Simulation summary

When Ta3Nb3Rh2 (R32) is calculated with r2SCAN, the average volume per atom is 17.0 A^3/atom.